r²SCAN+rVV10 predicts that HgCd7S16 (R-3) has a G-modulus of 25 GPa and a Young's modulus of 67 GPa.